rev-vdW-DF2 gives an ordered monolayer of the aminosilane C10H17NSi (O-H* + R-SiMe2(NMe2) → O-SiMe2R* + HNMe2, R = phenyl) on hydroxylated wurtzite ZnO(0001), with 5.6 bridging OH per nm² (2.22 molecules per nm², 2 per cell) (remark: this kind of calculation missed its lab check; the polar slab has an unscreened field; such changes were mostly too negative) a change in work function on coating (the step in the vacuum level, with no band bending) of 0.68 eV.
ωB97X-D3(BJ) predicts that an intermediate of the gas-phase ligand exchange ReF6 + AlCl3 → ReClF5 + AlCl2F (doublet, with both the old and the new bonds) has a Re-F distance (bond that the reaction breaks) of 2.12 Å, a Re-F Mayer bond order (bond that the reaction breaks) of 0.40, a Al-Cl distance (bond that the reaction breaks) of 2.23 Å, a Al-Cl Mayer bond order (bond that the reaction breaks) of 0.72, a Re-Cl distance (bond that the reaction forms) of 2.52 Å and a Re-Cl Mayer bond order (bond that the reaction forms) of 0.61.